- hydroxylated (101) surface of α-cristobalite SiO2, 4.9 OH nm⁻², all single silanols, reaction O-Co(C5H5)* + N2H4 → O-Co(NHNH2)* + CpH (co-reactant's ligand exchange; following O-H* + CoCp2 → O-Co(C5H5)* + CpH; the grafted Co is bonded to one O and one OH of the surface), 1.63 nm² cell: HSE06-D3(BJ)//r2SCAN+rVV10 (remark: not checked against measurements; its electronic state is in doubt; the reference surface isn't in its lowest form) adsorption energy before reaction (negative if bound) -1.42 eV, reaction energy (from the separated reactants to the separated products, at the best site found) 1.07 eV, reaction energy (from the separated reactants to the adsorbed products, before desorption) -0.03 eV
- hydrogen-passivated Ge(100)-2×1 surface with one hydrogen atom on each dimer atom, etch step (*Ge)2(*GeH)GeH + HF(g) → (*Ge)2GeHF + *GeH2 (HF breaking the Ge-Ge dimer bond), 1.28 nm² cell: r2SCAN+rVV10 (remark: not checked against measurements) adsorption energy before reaction (negative if bound) -0.24 eV